DFT results

optB88-vdW run on trigonal Ca2Au3Zn6 in P31m, #157 finished: density of states within about 0.4 eV of the Fermi energy = 0.404 states/eV per atom
BLYP run on hexagonal HfTa2Nb3N6 in P-6m2, #187 finished: density of states within about 0.4 eV of the Fermi energy = 0.227 states/eV per atom
r2SCAN+rVV10 run on tetragonal CaFeSn3 in I4mm, #107, neutral Vac_{Fe}, 25-atom cell finished: density of states within about 0.4 eV of the Fermi energy = 0.594 states/eV per atom, DOS spin polarization near EF = -37.86 %, total magnetic moment per cell = 7.459 μ_B, maximum atom-resolved spin moment = 2.391 μ_B
AM05 run on monoclinic Hf4Ti2Al3C3 in C2/c, #15 finished: density of states within about 0.4 eV of the Fermi energy = 0.381 states/eV per atom
PBEsol run on tetragonal La2MnIr3Si4 in P-4m2, #115, neutral Vac_{Ir} (4-fold site), 30-atom cell finished: density of states within about 0.4 eV of the Fermi energy = 0.670 states/eV per atom, DOS spin polarization near EF = -11.67 %, total magnetic moment per cell = 7.724 μ_B, maximum atom-resolved spin moment = 2.700 μ_B
LDA run on trigonal Sr3FeCu2O9 in P-3, #147, neutral Vac_{Sr} (site 2 of 2), 45-atom cell finished: density of states within about 0.4 eV of the Fermi energy = 0.730 states/eV per atom, DOS spin polarization near EF = -14.88 %, total magnetic moment per cell = 13.28 μ_B, maximum atom-resolved spin moment = 2.224 μ_B
HSE06 run on ZrFe3B2 in P6/mmm, S substituting for B, 1 in 12 finished: density of states within about 0.4 eV of the Fermi energy = 0.438 states/eV per atom, DOS spin polarization near EF = 11.59 %, total magnetic moment per cell = 40.59 μ_B, maximum atom-resolved spin moment = 2.658 μ_B
r²SCAN run on hexagonal Ta2Ni3Zn in P63/mmc, #194 finished: density of states within about 0.4 eV of the Fermi energy = 1.026 states/eV per atom
r²SCAN run on orthorhombic Zr2Ir3Ni3 in Pmmm, #47, Cu_{Ni} (next to 6 Ir, 2 Ni and 4 Zr), 1 in 12 finished: density of states within about 0.4 eV of the Fermi energy = 0.723 states/eV per atom
r²SCAN run on orthorhombic Sr2Pd5Au5 in Pmmm, #47, Ba_{Sr} (next to 6 Au and 12 Pd), 1 in 4 finished: density of states within about 0.4 eV of the Fermi energy = 0.409 states/eV per atom
r2SCAN+SOC run on triclinic Y4PtGa3 in P1, #1 finished: density of states within about 0.4 eV of the Fermi energy = 0.684 states/eV per atom
vdW-DF-cx run on tetragonal La2Ni2GeSi in P4mm, #99 finished: density of states within about 0.4 eV of the Fermi energy = 0.844 states/eV per atom
HSE12s run on tetragonal RbCuF3 in P4/mbm, #127, neutral Rb_{i}, 30-atom cell finished: density of states within about 0.4 eV of the Fermi energy = 0.222 states/eV per atom
r²SCAN run on tetragonal YMnPt6 in P4/mmm, #123, neutral Vac_{Mn}, 32-atom cell finished: density of states within about 0.4 eV of the Fermi energy = 0.727 states/eV per atom, DOS spin polarization near EF = 4.99 %, total magnetic moment per cell = 13.62 μ_B, maximum atom-resolved spin moment = 4.094 μ_B
PBEsol run on rhombohedral Ti2V2W3 in R-3m, #166 finished: density of states within about 0.4 eV of the Fermi energy = 1.306 states/eV per atom
PBEsol run on tetragonal Au3Ag2 in P4/m, #83, neutral Vac_{Au} (next to 4 Ag and 8 Au), 30-atom cell finished: density of states within about 0.4 eV of the Fermi energy = 0.258 states/eV per atom
LDA run on Ca2RhAgN in P4/mmm finished: density of states within about 0.4 eV of the Fermi energy = 0.379 states/eV per atom
EV93 run on rhombohedral Ga6AlAsSb6 in R3m, #160 finished: density of states within about 0.4 eV of the Fermi energy = 0.043 states/eV per atom
r2SCAN+D3(BJ) run on rhombohedral Sr3Ca5 in R-3m, #166, neutral Vac_{Sr} (next to 12 Sr), 32-atom cell finished: density of states within about 0.4 eV of the Fermi energy = 1.119 states/eV per atom
LDA run on TaNi2Al3 in P4/mmm finished: density of states within about 0.4 eV of the Fermi energy = 0.404 states/eV per atom
HSE06 run on L12 NbRh3, Na_{Nb}, 12.5% Na finished: density of states within about 0.4 eV of the Fermi energy = 0.432 states/eV per atom
HSE06 run on hexagonal HfIr6Si4 in P-6m2, #187, neutral Vac_{Ir} (12-fold site), 33-atom cell finished: density of states within about 0.4 eV of the Fermi energy = 0.260 states/eV per atom
r²SCAN run on tetragonal Mo2CoNi in P4/mmm, #123 finished: density of states within about 0.4 eV of the Fermi energy = 0.729 states/eV per atom, DOS spin polarization near EF = 16.32 %, maximum atom-resolved spin moment = 1.238 μ_B
PBEsol run on In2Au2Sn in P-3m1, Ga substituting for Au, 1 in 12 finished: density of states within about 0.4 eV of the Fermi energy = 0.410 states/eV per atom
TM run on Cu3NiSe4 in P-43m finished: density of states within about 0.4 eV of the Fermi energy = 0.818 states/eV per atom
mBEEF run on orthorhombic PtAu4Ag in Cmmm, #65, neutral Vac_{Pt}, 36-atom cell finished: density of states within about 0.4 eV of the Fermi energy = 0.305 states/eV per atom
PBEsol run on tetragonal Sc4GeSe3 in I4/mmm, #139, neutral Vac_{Se} (site 2 of 2), 32-atom cell finished: density of states within about 0.4 eV of the Fermi energy = 0.430 states/eV per atom
PBEsol+SOC run on Fe3Ge in Pm-3m, Pt substituting for Ge, 1 in 8 finished: density of states within about 0.4 eV of the Fermi energy = 0.841 states/eV per atom, total magnetic moment per cell = 52.71 μ_B, maximum atom-resolved spin moment = 2.207 μ_B, max. abs. orbital moment on a single atom = 0.056 μ_B
HSE06 run on monoclinic Y2IrSi2 in C2/m, #12, Ge_{Si} (next to 1 Ir, 1 Si and 7 Y), 1 in 12 (remark: doubtful: the average over energy may be far from the value at the Fermi level itself, and can even change the other way) finished: density of states within about 0.4 eV of the Fermi energy = 0.457 states/eV per atom
r²SCAN run on tetragonal Y2PdGa7 in P4mm, #99 finished: density of states within about 0.4 eV of the Fermi energy = 0.270 states/eV per atom
LDA run on monoclinic NpNi2 in C2/m, #12 finished: density of states within about 0.4 eV of the Fermi energy = 2.004 states/eV per atom, maximum atom-resolved spin moment = 2.869 μ_B
HSE06 run on Sc3ZrSn2N2 in P3m1 finished: density of states within about 0.4 eV of the Fermi energy = 0.324 states/eV per atom